Calculated properties

We ran PET-MAD corrected by r2SCAN on AlVO₄ [P1̄] (temperature: 800) and found that its difference between the largest and the smallest expansion along the cell's axes, from 300 K to 800 K, in dynamics under a potential corrected by DFT is 3.3 10⁻⁶/K.